Formula, Space group, Case, Functional, Remark, Result
Sn₃SeS₅, "R3, No. 146", "ultrathin sheet, 2 layers", HSE, doubtful, electron affinity χ 5.12 eV
ZnPtAs2, R3m, "(11-20) surface, 8.2 Å film", GGA-PBE, -, E_surf 0.20 J/m2